Calculated properties

YRh$_{2}$Pt intermetallic [C2/m], neutral vacant Pt site (VPt) (site 2 of 2), 36 atoms/cell
functional: PBEsol
mean density of states in a window of roughly ±0.4 eV centred on E$_{F}$: 0.742 states/eV per atom